{"compound": "amorphous oxide with a metal composition of In:Ga:Zn = 2:3:1", "system": "O atom (bonded to 3 In and 1 Zn; 2.94 Å from the defect) at an O vacancy (charge +2; the missing O was bonded to 2 In, 1 Ga and 1 Zn; nearest metals In at 2.0 Å, Zn at 2.0 Å, In at 2.4 Å, Ga at 2.6 Å and Ga at 3.6 Å)", "method": "r²SCAN", "remark": "such values missed their lab check; a learned potential made the glass", "¹⁷O QCC (C_Q) [MHz]": -4.01, "EFG asymmetry parameter η": 0.65}